Q: What does AM05 give for YTiPt2 (P4/mmm) (cell parameters taken from YHfPt2)?
A: The electronic density of states near the Fermi level (within about 0.2 eV) is 0.845 states/eV per atom and the average electron speed at the Fermi level is 3.626 10⁵ m/s.

Q: What does AM05 give for Ta2Ir3Co3 (Pm) (remark: doubtful: it includes the strain energy of another functional's geometry)?
A: The ΔHf is -0.5 eV/atom.

Task: estimate the MACE-MPA-0 (machine-learned potential) result for TaNb4 (C2/m).
Answer: bulk modulus 172 GPa

Task: estimate the TASK result for Li2HgSiSSe3 (Cm) (Cm order with 67% unlike pairs).
Answer: theoretical bandgap 2.2 eV

Task: estimate the PBEsol+SOC result for LiLa2FeO6 (R-3) (remark: not the ground state).
Answer: net magnetization 0.3 μB/atom

Q: What does PBEsol give for NiSi2P3 (Imm2) (+1.5% uniaxial strain parallel to [001])?
A: The theoretical bandgap is 0.0 eV.

Task: estimate the PBEsol result for CaPt6B2 (P6/mmm) (P = 4.5 GPa).
Answer: electronic density of states near the Fermi level (within about 0.2 eV) 0.295 states/eV per atom

Task: estimate the PBEsol result for Ca2AuP (R3m) (remark: doubtful: the gap is so narrow that the bands may be inverted).
Answer: effective mass of electrons 0.46 m_0

Task: estimate the r2SCAN result for Ba3Zn2O5 (Immm).
Answer: theoretical lowest direct bandgap 0.642 eV

Q: What does HSE06 give for Ca2Sn4BiSb3 (Pm) (P = 8 GPa)?
A: The theoretical bandgap is 0.0 eV.

Q: What does r²SCAN+D3(BJ) give for Ga2SeS (R3m) (biaxial ε∥ = -1%, (0001) plane)?
A: The a-axis length is 3.630 Å, the c lattice constant is 23.80 Å, the theoretical density is 4.592 g/cm³, the mean nearest-neighbour distance is 2.382 Å, the shortest S–neighbor distance in the first coordination shell is 2.344 Å and the longest S–neighbour distance in the first coordination sphere is 2.344 Å.

Q: What does BEEF-vdW give for FeIr2Al4 (P42/mmc)?
A: The electronic density of states near the Fermi level (within about 0.4 eV) is 0.358 states/eV per atom and the energy per atom referenced to the I4/mmm atomic arrangement is -11.10 meV atom⁻¹.

Task: estimate the MS-B86bl result for InTe2 (P63/mmc) (remark: doubtful: it includes the strain energy of another functional's geometry).
Answer: energy relative to the Cmcm phase 131.2 meV atom⁻¹

Q: What does AM05 give for CaIn2 (R-3m)?
A: The electronic density of states near the Fermi level (within about 0.2 eV) is 0.472 states/eV per atom and the average electron speed at the Fermi level is 7.043 10⁵ m/s.

Task: estimate the r2SCAN result for AlFeO3 (R-3c).
Answer: net magnetization 1.0 μB/atom
In experiments on AlFeO3 (orthorhombic, Pna21), the saturation moment per atom is 0.08 μB (powder, approximate, spontaneous magnetization per Fe).

Q: What does HSE06 give for Na2CoS2 (Ibam) (remark: doubtful: it relaxed to a cell whose proportions differ from the given one's by over 8%)?
A: The largest local spin magnetic moment μ_spin is 2.566 μB.